Simulation summary

The (11-20) surface of CuPt-ordered In2AsSb (R3m) (8.9 Å film) was studied in DFT-PBEsol, where its VBM depth below vacuum equals 4.74 eV.
A neutral Nb vacancy (6-fold site) in Nb3Ga2 (P4/mbm) (30-atom cell, Ga-rich) was studied in DFT (LDA) (remark: doubtful: it includes the strain energy of another functional's geometry), where its formation energy E_f equals 2.94 eV.
The (0001) surface of hexagonal Na3Bi (P63/mmc) (9.6 Å film) was studied in DFT-HSE06, where its electron affinity χ equals 2.54 eV.
The neutral silicon vacancy (V_Si) in rutile-type SiO₂ (24-atom simulation cell) was studied in DFT-PBE, where its mean radial shift ⟨Δr⟩ of the defect's first neighbours (negative if inward) equals 0.117 Å and its largest host-atom relaxation distance equals 0.147 Å.